Within PBEsol, Ni₃Cd₂Sn₂ in C2/m is found to have a density of states within about 0.4 eV of the Fermi energy of 0.609 states/eV per atom.
Within PBEsol, a 2D sheet of SnSeTe is found to have a density of states within about 0.4 eV of the Fermi energy of 0.303 states/eV per atom.
Within LDA, Ti₅NiBSi₂ in Amm2 is found to have a density of states within about 0.4 eV of the Fermi energy of 0.908 states/eV per atom.
Within PBEsol, a Bi-for-Nb substitution in Ti₂NbN₃ in I4/mmm (1/5 substitution) is found to have a density of states within about 0.4 eV of the Fermi energy of 0.440 states/eV per atom.
An As-for-P substitution (next to 3 Ru and 6 Zr) in hexagonal zirconium ruthenium phosphide (16.7% As doping) was studied in r2SCAN, where its density of states within about 0.4 eV of the Fermi energy equals 0.490 states/eV per atom.
A Be-for-Ga substitution in Ti₂GaAs₃ in P6̄m2 (1/4 substitution) was studied in PBE, where its density of states within about 0.4 eV of the Fermi energy equals 0.565 states/eV per atom.
A Hf-for-Zr substitution in ZrTi₃Si₄ in Pm (1/4 substitution) was studied in LAK, where its density of states within about 0.4 eV of the Fermi energy equals 0.320 states/eV per atom.
Within optB88-vdW, a neutral Zr-on-Hf antisite in HfZrSe2Te2 in P2/m (24-atom cell) is found to have a density of states within about 0.4 eV of the Fermi energy of 0.235 states/eV per atom.
W₂Mo in P3̄m1 was studied in PBEsol, where its density of states within about 0.4 eV of the Fermi energy equals 0.523 states/eV per atom.
Within rSCAN, a neutral Ta vacancy in TaRu3 in Pm-3m (32-atom cell) is found to have a density of states within about 0.4 eV of the Fermi energy of 1.104 states/eV per atom.
Ca₂N (calcium subnitride) in R3̄m was studied in WC, where its density of states within about 0.4 eV of the Fermi energy equals 0.304 states/eV per atom.
Within r2SCAN, Co substituting for Ru (8-fold site) in Hf3Ru2 in P-3 (1 in 12) is found to have a density of states within about 0.4 eV of the Fermi energy of 0.761 states/eV per atom.